{"compound": "LiRuSb", "space_group": "P4/nmm", "method": "r2SCAN meta-GGA", "net spin moment [Bohr magnetons per atom]": 0.00}
{"compound": "Mn6Ni16Si7 G-phase", "method": "r2SCAN meta-GGA", "net spin moment [Bohr magnetons per atom]": 0.00}
{"compound": "Zr2Te3", "space_group": "R-3", "method": "r²SCAN+rVV10", "net spin moment [Bohr magnetons per atom]": 0.00}
{"compound": "Pb3SnTe4", "space_group": "P4/mmm", "method": "HSEsol", "net spin moment [Bohr magnetons per atom]": 0.00}
{"compound": "Ti5MnCo6", "space_group": "Cmmm", "method": "r2SCAN meta-GGA", "net spin moment [Bohr magnetons per atom]": 0.72}
{"compound": "K2TiO3", "space_group": "Cmcm", "method": "r²SCAN+rVV10", "net spin moment [Bohr magnetons per atom]": 0.00}
{"compound": "TiMnPt2", "space_group": "I4/mmm", "method": "r2SCAN meta-GGA", "net spin moment [Bohr magnetons per atom]": 0.00}
{"compound": "Lu15BiO16Se8", "space_group": "Cm", "method": "r²SCANh", "net spin moment [Bohr magnetons per atom]": 0.00}
{"compound": "Hg8Cd3RhTe8S4", "space_group": "Cm", "method": "r²SCAN+rVV10", "net spin moment [Bohr magnetons per atom]": 0.00}
{"compound": "rubidium niobate (RbNbO3)", "space_group": "P-1", "method": "r2SCAN meta-GGA", "net spin moment [Bohr magnetons per atom]": 0.00}
{"compound": "In24TaV7O56", "space_group": "Fmm2", "method": "r2SCAN meta-GGA", "net spin moment [Bohr magnetons per atom]": 0.00}
{"compound": "NdHf4N6", "space_group": "Cmcm", "method": "r2SCAN meta-GGA", "remark": "4f moments left out", "net spin moment [Bohr magnetons per atom]": 0.00}
{"compound": "AgPd2Se4", "space_group": "P2/m", "method": "r²SCAN+rVV10", "net spin moment [Bohr magnetons per atom]": 0.00}
{"compound": "TiRu3Si2", "space_group": "P4/mmm", "method": "r2SCAN meta-GGA", "net spin moment [Bohr magnetons per atom]": 0.00}
{"compound": "Ti8CO4", "space_group": "P-4m2", "method": "r2SCAN meta-GGA", "net spin moment [Bohr magnetons per atom]": 0.00}
{"compound": "alpha-copper metavanadate", "space_group": "P-1", "method": "r²SCAN+rVV10", "net spin moment [Bohr magnetons per atom]": 0.00}
{"compound": "CuAl", "space_group": "P4/nmm", "method": "r2SCAN meta-GGA", "net spin moment [Bohr magnetons per atom]": 0.00}
{"compound": "LaGaTeO6", "space_group": "P312", "method": "r2SCAN meta-GGA", "net spin moment [Bohr magnetons per atom]": 0.00}
{"compound": "LaNiCuSi2", "space_group": "I-4m2", "method": "r2SCAN meta-GGA", "net spin moment [Bohr magnetons per atom]": 0.00}
{"compound": "ScB4", "space_group": "P4/mbm", "method": "DFT-LDA", "net spin moment [Bohr magnetons per atom]": 0.00}
{"compound": "Sc6Ir5Zn", "space_group": "Immm", "method": "r2SCAN meta-GGA", "net spin moment [Bohr magnetons per atom]": 0.00}
{"compound": "Cs4Au7Sn2", "space_group": "R-3m", "method": "r2SCAN meta-GGA", "net spin moment [Bohr magnetons per atom]": 0.00}
{"compound": "Nb12WO33", "space_group": "C2", "method": "r2SCAN meta-GGA", "net spin moment [Bohr magnetons per atom]": 0.00}
{"compound": "TlCd(NO2)3", "space_group": "R3", "method": "r²SCAN+rVV10", "net spin moment [Bohr magnetons per atom]": 0.00}